First-principles data

We ran SevenNet-0 (machine-learned potential) on Sb substituting for Sn (site 1 of 3) in CdSn5Te6 in C2/m (1 in 15) and found that its substitution energy E_sub is 0.54 eV.
When the Ba_Cs defect in Cs2 Mg1 Sn1 Te4 in I-42m (1 in 8) is calculated with PBEsol, the substitution energy E_sub is -0.85 eV.
When the I_Te defect (site 1 of 3) in zirconium tritelluride in P21/m (1 in 24) is calculated with PET-MAD-S 1.6 (machine-learned potential) (remark: doubtful: it includes the strain energy of another functional's geometry), the substitution energy E_sub is -0.14 eV.
When the Ag_Ni defect in B2 nickel monoaluminide (1 in 16) is calculated with r2SCAN+rVV10, the substitution energy E_sub is 1.78 eV.
When the Sn_Nb defect in niobium(II) sulfide in P3m1 (1 in 18) is calculated with SevenNet-0 (machine-learned potential), the substitution energy E_sub is 2.42 eV.
We ran AM05 on the As_Si defect in L21 MnCo2Si (1 in 8) (remark: doubtful: it includes the strain energy of another functional's geometry) and found that its substitution energy E_sub is 1.35 eV.
When the Ag_Mg defect in Bi2 Cd1 Li2 Mg1 in P-4m2 (1 in 4) is calculated with AM05 (remark: doubtful: it includes the strain energy of another functional's geometry), the substitution energy E_sub is 0.92 eV.
When the Te_Sn defect in cubic antiperovskite Ca3SnO (1 in 7) is calculated with LAK (remark: doubtful: it includes the strain energy of another functional's geometry), the substitution energy E_sub is 0.22 eV.
When C substituting for N in BaCo2N2 in I4/mcm (1 in 12) is calculated with PBEsol, the substitution energy E_sub is 1.39 eV.
When the Pt_Ni defect (site 1 of 2) in Ni2 P3 Zr2 in P-1 (1 in 8) is calculated with r2SCAN, the substitution energy E_sub is 0.41 eV.
We ran r2SCAN on the Sn_Ge defect in copper germanium telluride in Cm (1 in 5) and found that its substitution energy E_sub is -0.28 eV.
We ran r2SCAN+SOC on the Cl_C defect in C1 Ru2 Y1 Zn2 in P4/mmm (1 in 4) (remark: doubtful: it includes the strain energy of another functional's geometry) and found that its substitution energy E_sub is 0.80 eV.
We ran r2SCAN on the Sr_Ti defect in half-Heusler TiPtGe in F-43m (1 in 8) and found that its substitution energy E_sub is 2.87 eV.
We ran HSE06 on the Fe_Cr defect in Al2 Cr1 Cu1 in P4/mmm (1 in 8) (remark: doubtful) and found that its substitution energy E_sub is -0.34 eV.
When the Zn_Al defect in Al2 C1 O1 Sc6 in Fm-3m (1 in 8) is calculated with r2SCAN, the substitution energy E_sub is 0.37 eV.
We ran r2SCAN on the Ti_Mo defect in wolframite-type nickel(II) molybdate (1 in 8) (remark: not the ground state) and found that its substitution energy E_sub is -0.27 eV.